At the hybrid DFT (HSE06) level, monoclinic In3GaAl2N6 (indium gallium aluminum nitride) (space group Pm, no. 6) (ordering with Pm symmetry, 38% of pairs unlike) (remark: doubtful: it includes the strain energy of another functional's geometry) shows an energy relative to the Pm order with 50% unlike pairs of 0.007 meV/atom.